Computed values

| compound | space group | system | theory | remark | result |
|---|---|---|---|---|---|
| SnS2 | Fm-3m, No. 225 | - | DFT-r2SCAN | - | volume 22.2 Å³ per atom |
| Ni2B (110) | Fm-3m, No. 225 | t_film = 8.5 Å | DFT (LDA) | - | density of states within about 0.2 eV of the Fermi level 0.405 states/eV per atom |
| Au5SiSb | P4/mmm | neutral Sb interstitial, 28-atom cell | DFT-HSE06 | - | density of states within about 0.4 eV of the Fermi level 0.252 states/eV per atom |
| GaAlCl4 | P21/c | (001) surface, 14.1 Å film | DFT (LDA) | - | ionization potential 7.32 eV |
| Pt2NiCu9 | Cmmm, No. 65 | neutral vacancy on the Cu sublattice (site 3 of 4), 24 atoms per supercell, pure elements as reference | DFT-PBEsol | - | formation energy 1.57 eV |
| MoIr2Co (100) | I4/mmm, No. 139 | t_film = 3.8 Å | vdW-DF-cx | doubtful: it includes the strain energy of another functional's geometry | surface energy 3.72 J/m² |
| In5Ga3As8 | P3m1 | neutral As vacancy (next to 4 In), 32-atom cell | DFT (LDA) | doubtful | net spin moment of the cell 0.000 μB; largest spin moment on one atom 0.000 μB |
| IrGe4 | P3121, No. 152 | Pt incorporated on the Ge sublattice (site 2 of 3), 1 of 24 replaced | rev-vdW-DF2 | - | density of states within about 0.4 eV of the Fermi level 0.283 states/eV per atom |